am-InGaZnO₄, Ga atom (bonded to 4 O at 1.83 to 1.94 Å), defect-free, melt-quenched sample 5 | HSE06 on r²SCAN geometries (remark: such values missed their lab check; a learned potential made the glass) | ⁷¹Ga NMR quadrupolar coupling parameter C_Q: 19.9 MHz